DFT-r2SCAN run on amorphous ternary oxide containing indium and gallium in a mole ratio of 3 to 1, O atom (bonded to 3 In and 1 Ga; 2.72 Å from the defect) at interstitial H (charge -1; as H on metal; nearest metals In at 1.7 Å, Ga at 2.3 Å, In at 3.0 Å, Ga at 3.2 Å and Ga at 3.2 Å) (remark: not checked against measurements; a learned potential made the glass; the structure isn't a minimum in HSE06; usually not the lowest form at this charge; includes a lasting rearrangement of the glass; without the cell's charged background, about 0.2 eV higher per unit of positive charge; with the core hole its sign may differ) finished: initial-state O 1s core-level binding energy shift relative to the O average in the defect-free film = 0.41 eV, change in the atom's initial-state O 1s binding energy on introducing the defect = 0.05 eV